Computed values

Sr2Mn2ZnAs2O2 (I4/mmm), (106) surface | DFT (r2SCAN) (remark: may be polar) | surface energy 1.21 J/m2
tetragonal Mn2FeIr (P4/mmm), (212) slab | DFT (r2SCAN) | surface energy 2.30 J/m2
rhombohedral NiMnAl2O6 (R3), (10-14) slab | DFT (r2SCAN) (remark: may be polar) | surface energy 2.02 J/m2
hexagonal Zr2NiAs2 (P6_3/mmc), (10-14) slab, ISPIN = 1 | DFT (r2SCAN) | surface energy 1.39 J/m2
rhombohedral Cs4(CN)Br3 (R3m), (11-23) slab | DFT (r2SCAN) | surface energy 0.15 J/m2
hexagonal Mn3CoGe2 (P-6m2), (11-20) slab | DFT (r2SCAN) | surface energy 1.21 J/m2
tetragonal Mn5PdPt4 (P4/m), (101) slab | DFT (r2SCAN) | surface energy 2.12 J/m2
orthorhombic lithium aluminum telluride (Pna2_1), (120) slab | DFT (r2SCAN) | surface energy 0.37 J/m2
Cu3Ga5P2Se6 (I-43m), (321) surface | r²SCAN+rVV10 (remark: may be polar) | surface energy 0.92 J/m2
hexagonal SrHgSn (P6_3mc), (20-23) slab | DFT (r2SCAN) | surface energy 0.73 J/m2
Al2Ge2O7 (P1), (010) surface | DFT (PBEsol) | surface energy 1.09 J/m2
Ti2W10Re3Mn (R-3m), (21-31) surface | DFT (r2SCAN) | surface energy 3.60 J/m2